Simulation summary

- cubic Laves phase Co₂Ti, Mo dopant on a Ti site, 1 in 8: rSCAN (remark: doubtful) net spin moment of the cell 17.84 μB
- 4H-zinc(II) sulfide, In dopant on a Zn site (site 1 of 2), 6.25% In: HSE06 (remark: doubtful) net spin moment of the cell 0.499 μB, largest spin moment on one atom 0.165 μB
- epsilon-iron monosilicide (P2₁3), Mn dopant on a Fe site, 25% Mn: r²SCAN (remark: doubtful: the moment doesn't fit the electron count, so bands are partly filled on this k-mesh) net spin moment of the cell 5.139 μB, largest spin moment on one atom 2.391 μB
- NiAlF5 (C2/m), Si substituting for Al, 1 in 4: PBEsol (remark: doubtful) net spin moment of the cell 0.375 μB, largest spin moment on one atom 1.553 μB
- 2-manganese tetraphosphide, Fe dopant on a Mn site, 25% Fe: SCAN (remark: doubtful) net spin moment of the cell 1 μB, largest spin moment on one atom 0.912 μB
- jadeite (AlNaSi₂O₆), neutral vacancy on the Al sublattice, 40-atom cell: MS2 net spin moment of the cell 3.002 μB, largest spin moment on one atom 0.543 μB
- rhombohedral InSc₃N₄ (R3̄m), neutral vacancy on the In sublattice, 32-atom cell: PBEsol (remark: doubtful) net spin moment of the cell 0.272 μB, largest spin moment on one atom 0.022 μB
- Sr3CuFe2O6 (P4/mmm), neutral Sr vacancy (site 2 of 2), 48-atom cell: PBEsol (remark: doubtful) net spin moment of the cell 25.53 μB
- tellurium monoiodide (TeI), Se dopant on an I site (2-fold site) in a sheet, 1 in 16: PBE+D3(BJ) (remark: doubtful) net spin moment of the cell 0.498 μB, largest spin moment on one atom 0.050 μB
- In₂SbI, Se dopant on an I site in a sheet, 25% Se: PBE (remark: doubtful: the moment doesn't fit the electron count, so bands are partly filled on this k-mesh) net spin moment of the cell 0.548 μB, largest spin moment on one atom 0.117 μB
- monoclinic Bi₂ScLiO₇ (C2), N dopant on an O site (site 3 of 4), 14.3% N: PBEsol net spin moment of the cell 1 μB, largest spin moment on one atom 1.034 μB
- trigonal Ga₃InN₄ (P3m1), neutral vacancy on the N sublattice (site 3 of 4), 32-atom cell: PBEsol (remark: doubtful) net spin moment of the cell 0.235 μB, largest spin moment on one atom 0.009 μB